First-principles data

NiSi/AlGaAs2(001) / r²SCAN with HSE06 band edges (remark: this method failed a lab check: a barrier's change between two contacts on one III–V crystal; this method failed a lab check: a barrier's change between two nitrides or other such compounds on Si or Ge) / n-type barrier height: 0.80 eV / p-type barrier height: 0.94 eV
Al(111)/SiC(10−10) (4H structure) interface / r²SCAN+rVV10 with HSE06 band edges / n-type barrier height: 1.66 eV; vs expt.: Al on SiC: Schottky barrier for electrons = 1.3 eV (300 K, n-type; average where reported values spread)
W(110)/monolayer PtS2 contact / r²SCAN+rVV10 with HSE06 band edges (remark: the sheet didn't stay whole; this method failed a lab check: a barrier's change between two contacts, against spectra) / n-type barrier height: 1.34 eV / p-type barrier height: 1.31 eV
Ag on Ge(001) / r²SCAN with HSE06 band edges / n-type barrier height: 0.70 eV / p-type barrier height: -0.05 eV; vs expt.: Ag on Ge: Schottky barrier for electrons = 0.54 eV (300 K)
Sn(100)/HfO2(210) (polar orthorhombic hafnia structure) interface / r²SCAN+rVV10 with HSE06 band edges / n-type barrier height: 2.45 eV
Pd5In3 on Ge(111) / r²SCAN with HSE06 band edges (remark: this method failed its lab check) / n-type barrier height: 0.59 eV / p-type barrier height: 0.07 eV
Hf2Pd on Si(001) / r²SCAN with HSE06 band edges (remark: this method failed its lab check) / n-type barrier height: 0.31 eV / p-type barrier height: 0.81 eV
P213 PtAl(110) on Pbam Ca2SnO4(101) / r²SCAN+rVV10 with HSE06 band edges (remark: this method failed a lab check: a barrier's change between two metals on one substrate) / n-type barrier height: 1.13 eV / p-type barrier height: 3.34 eV
S_Ge or S_Si substitutional defect at the CoSi2(001)/Si0.5Ge0.5(001) interface, 1.62 × 10¹⁴ atoms per square centimeter / HSE (remark: another sort of site lies lower; a nearly equal site gives another shift; a lone dopant may differ; an idealized interface; the same calculation in r2SCAN failed its lab check) / n-type Schottky barrier height: 0.74 eV / p-type Schottky barrier height: 0.19 eV
NiSi on Si(001), with segregated W / r²SCAN with HSE06 band edges (remark: this method failed its lab check) / n-type barrier height: 0.60 eV / p-type barrier height: 0.52 eV
Rh/H-terminated diamond(111) / r²SCAN with HSE06 band edges (remark: this method failed its lab check) / n-type barrier height: 4.60 eV / p-type barrier height: 0.69 eV
P63mc CdS(10-10) covered by Pm-3m FeCo(110) / r²SCAN+rVV10 with HSE06 band edges (remark: this method failed a lab check: a barrier's change between two metals on one substrate) / n-type barrier height: 0.12 eV / p-type barrier height: 2.08 eV
P63/mmc MoSe2(0001) covered by P6/mmm LaCu2(10-11) / r²SCAN+rVV10 with HSE06 band edges (remark: this method failed a lab check: a barrier's change between two metals on one substrate) / n-type barrier height: 0.39 eV / p-type barrier height: 1.01 eV
PdGe/AlN(0001) / r²SCAN with HSE06 band edges (remark: this method failed its lab check) / n-type barrier height: 2.63 eV / p-type barrier height: 2.97 eV
NiTe2/monolayer WS2 contact / r²SCAN+rVV10 with HSE06 band edges (remark: this method failed a lab check: a barrier's change between two contacts, against spectra) / n-type barrier height: 0.842 eV / p-type barrier height: 1.224 eV
Fm-3m CeO2(111) covered by Pnma Co2Si(100) / r²SCAN+rVV10 with HSE06 band edges (remark: this method failed a lab check: a barrier's change between two metals on one substrate) / n-type barrier height: 0.74 eV / p-type barrier height: 2.74 eV
ZrCu5 on GaN(10-10) / r²SCAN with HSE06 band edges (remark: this method failed its lab check) / n-type barrier height: 0.58 eV / p-type barrier height: 2.57 eV
La3Sn7/GaAs(100) / r²SCAN with HSE06 band edges (remark: this method failed its lab check) / n-type barrier height: 0.27 eV / p-type barrier height: 0.96 eV
P-1 CaGe2O5(010) covered by Fm-3m ZrB12(111) / r²SCAN+rVV10 with HSE06 band edges (remark: this method failed a lab check: a barrier's change between two metals on one substrate) / n-type barrier height: 0.82 eV / p-type barrier height: 3.85 eV
NbB2/AlN(000-1) / r²SCAN with HSE06 band edges (remark: this method failed its lab check) / n-type barrier height: 2.82 eV / p-type barrier height: 2.79 eV
Pm-3m ZrRu(110) on P212121 BaGeO3(001) / r²SCAN+rVV10 with HSE06 band edges (remark: this method failed a lab check: a barrier's change between two metals on one substrate) / n-type barrier height: 0.21 eV / p-type barrier height: 5.29 eV
Ibam Ba2ZnBi2(110) covered by R-3m Pt2Te3(0001) / r²SCAN+rVV10 with HSE06 band edges (remark: this method failed a lab check: a barrier's change between two metals on one substrate) / n-type barrier height: 0.49 eV / p-type barrier height: -0.46 eV
Fm-3m SrS(100) covered by Pm-3m LuMg(100) / r²SCAN+rVV10 with HSE06 band edges (remark: this method failed a lab check: a barrier's change between two metals on one substrate) / n-type barrier height: 0.20 eV / p-type barrier height: 3.21 eV
P42/nmc ZrO2(001) covered by Pm-3m YAg(100) / r²SCAN+rVV10 with HSE06 band edges (remark: this method failed a lab check: a barrier's change between two metals on one substrate) / n-type barrier height: 0.86 eV / p-type barrier height: 4.83 eV
YIr/diamond(110) / r²SCAN with HSE06 band edges (remark: this method failed its lab check) / n-type barrier height: 4.19 eV / p-type barrier height: 1.11 eV
Re(0001)/ZrSiO4(101) (zircon structure) interface / r²SCAN+rVV10 with HSE06 band edges / n-type barrier height: 2.75 eV
ScCo/4H-SiC(0001) / r²SCAN with HSE06 band edges (remark: this method failed its lab check) / n-type barrier height: 1.00 eV / p-type barrier height: 2.14 eV
Hf5Ga3/SiGe(110) / r²SCAN with HSE06 band edges (remark: this method failed its lab check) / n-type barrier height: 0.55 eV / p-type barrier height: 0.49 eV
Hf(0001)/BN(110) (zinc blende structure) interface / r²SCAN+rVV10 with HSE06 band edges / n-type barrier height: 3.07 eV
Sb/H-terminated diamond(111) / r²SCAN with HSE06 band edges (remark: this method failed its lab check) / n-type barrier height: 4.82 eV / p-type barrier height: 0.48 eV
Cmcm Ta3N5(001) covered by C2/m Ni3Sn4(100) / r²SCAN+rVV10 with HSE06 band edges (remark: this method failed a lab check: a barrier's change between two metals on one substrate) / n-type barrier height: 0.38 eV / p-type barrier height: 1.85 eV
PdTe on BAs(001) / r²SCAN with HSE06 band edges (remark: this method failed its lab check) / n-type barrier height: 1.53 eV / p-type barrier height: 0.23 eV